DFT results

Hf3TiC2As2 (P3m1); r2SCAN; absorption of a small sphere in water (400 to 700 nm): 12 μm²/μm³; absorption of a small sphere in water (700 to 1350 nm): 7.8 μm²/μm³
LaFeCo2 (R-3m); r2SCAN; shear modulus: 21.0 GPa; Young's modulus: 58.2 GPa; Poisson ratio: 0.39; density: 7.06 g/cm³; hydrostatic bulk modulus: 85.0 GPa; universal anisotropy index: 4.0
BaAu2As2 (C2/m); r2SCAN; formation energy: -0.58 eV/atom
Pd8In2Al (Immm); r2SCAN; absorption of a small sphere in water (400 to 700 nm): 22 μm²/μm³; absorption of a small sphere in water (700 to 1350 nm): 4.7 μm²/μm³